Q: What does SevenNet-0 (machine-learned potential) give for BaSr3Zn2 (space group P4mm)?
A: The C44 is 5.86 GPa, the Poisson's ratio (Hill) is 0.293, the polycrystalline longitudinal sound velocity is 2.668 km/s, the S-wave velocity of the polycrystalline material is 1.442 km/s and the θ_D from the mean sound velocity is 140.2 K.

Q: What does HSE06+D3(BJ) give for VSTe (space group P3m1) (remark: doubtful)?
A: The C44 is 14.78 GPa and the Poisson's ratio (Hill) is 0.324.

Q: What does SevenNet-0 (machine-learned potential) give for LaSeF (space group P63mc)?
A: The C44 is 17.26 GPa and the Poisson's ratio (Hill) is 0.342.

Task: estimate the PET-MAD-S 1.6 (machine-learned potential) result for BaSrSbCl (space group R3m).
Answer: C44 15.11 GPa, Poisson's ratio (Hill) 0.265, polycrystalline longitudinal sound velocity 3.197 km/s, S-wave velocity of the polycrystalline material 1.809 km/s and θ_D from the mean sound velocity 178.4 K